DFT results

Task: estimate the r²SCAN result for Y2(SO4)3 in R-3c.
Answer: average Bader charge of Y 2.41 e, average Bader charge of S 4.17 e and average Bader charge of O -1.44 e

Q: What does r²SCAN give for ZrTi3Ru4 in Pmmm?
A: The reflectance at 450 nm is 59 %, the reflectance at 550 nm is 58 %, the reflectance at 633 nm is 58 % and the reflectance at 650 nm is 58 %.

Q: What does r2SCAN+U give for CuCoP₂O₇ in P1?
A: The Pugh ratio (K/G) is 2.60, the P-wave velocity VP is 6.05 km/s, the transverse speed of sound is 3.05 km/s, the mean sound speed is 3.42 km/s, the Debye characteristic temperature is 459 K and the glass limit of κ_lat is 1.4 W m-1 K-1.

Task: estimate the r²SCAN result for Ag6ZnSn in P-1.
Answer: computed E_gap with SO coupling 0.00 eV

Q: What does r²SCAN give for Ba2Ca2Au3 in C2/m?
A: The mean Ba Bader volume is 31.1 Å3, the mean Ca Bader volume is 17.2 Å3 and the mean Au Bader volume is 46.8 Å3.

Task: estimate the r²SCAN result for EuNi5In in R-3m.
Answer: ε2^inter(0.5 eV) 96, ε2^inter(0.75 eV) 73, ε2^inter(1 eV) 47, ε2^inter(1.25 eV) 35, ε2^inter(1.5 eV) 29 and ε2^inter(2 eV) 20

Q: What does r2SCAN+U give for Pu7AsCl12 in R-3?
A: The 4p-projected electron count per As site in the occupied bands is 3.7, the centroid of the occupied As 4p PDOS (EF = 0) is -2.97 eV, the 3p-projected electron count per Cl site in the occupied bands is 5.3 and the centroid of the occupied Cl 3p PDOS (EF = 0) is -5.82 eV.

Task: estimate the r²SCAN result for intermetallic Ag₅Zn₂Al₄ in C2/m.
Answer: density of states at the Fermi level 0.27 per eV per atom